compound & space group & case & functional & result \\
\hline
Ga2SbSe4 & P4/nnc & hydrogen interstitial & r2SCAN+rVV10 with HSE06 band edges & unpaired electron number in the q = +1 state 0.00; unpaired electron number in the q = 0 state 1; unpaired electron number in the q = -1 state 0.00 \\
ordered Ba0.5Ca0.5Fe2O4 (0001) surface & P-31m & outermost layer half a plane of BaO2, subsurface 2 Fe, from the bulk band edges & r2SCAN+U & valence band maximum below the vacuum level 5.70 eV \\
SrPdF4 (1 1 2) surface & I4/mcm & outermost layer F, subsurface 2 F, from the bulk band edges & r²SCAN & electron affinity (EA) 5.14 eV \\
Cu6GaO8 (1 0 0) surface & Fm-3m & outermost layer half a plane of Cu2Ga, subsurface 2 O & r²SCAN & local magnetic moment of the topmost Cu atoms 0.12 Bohr magnetons \\